Relaxed structures from a DFT study of these cases:
- a (111) superlattice of perovskite BaTiO3 and BaSnO3; 2 and 2 cation planes in turn, stress-free
- perovskite BaSnO3; stress-free

They can include metastable forms, forms that only their symmetry keeps from distorting, and reference structures, such as a clean host or a free molecule. Many lattices were held, and may come from another functional. Learned potentials proposed many of the starting structures, and made any amorphous part.

A crystal, started in the perovskite structure (Ba2SnTiO6), relaxed in PBEsol with the lattice free:
{"group": "R-3m", "cell": {"a": 5.72, "c": 28.046}, "sites": [["Ba", "3a", 0, 0, 0], ["Ba", "3b", 0, 0, 0.5], ["Ba", "6c", 0, 0, 0.2483], ["O", "9d", 0, 0.5, 0.5], ["O", "9e", 0, 0.5, 0], ["O", "18h", 0.0093, 0.5046, 0.7524], ["Sn", "6c", 0, 0, 0.3766], ["Ti", "6c", 0, 0, 0.1262]]}

A crystal, started in the perovskite structure (Ba2SnTiO6), relaxed in r2SCAN+rVV10 with the lattice free:
{"group": "R-3m", "cell": {"a": 5.729, "c": 28.084}, "sites": [["Ba", "3a", 0, 0, 0], ["Ba", "3b", 0, 0, 0.5], ["Ba", "6c", 0, 0, 0.2516], ["O", "9d", 0, 0.5, 0.5], ["O", "9e", 0, 0.5, 0], ["O", "18h", 0.0086, 0.5043, 0.2521], ["Sn", "6c", 0, 0, 0.1236], ["Ti", "6c", 0, 0, 0.3739]]}

A crystal, started in the perovskite structure (Ba2SnTiO6), relaxed in LDA with the lattice free:
{"group": "R-3m", "cell": {"a": 5.671, "c": 27.803}, "sites": [["Ba", "3a", 0, 0, 0], ["Ba", "3b", 0, 0, 0.5], ["Ba", "6c", 0, 0, 0.2483], ["O", "9d", 0, 0.5, 0.5], ["O", "9e", 0, 0.5, 0], ["O", "18h", 0.0094, 0.5047, 0.7523], ["Sn", "6c", 0, 0, 0.3766], ["Ti", "6c", 0, 0, 0.1262]]}
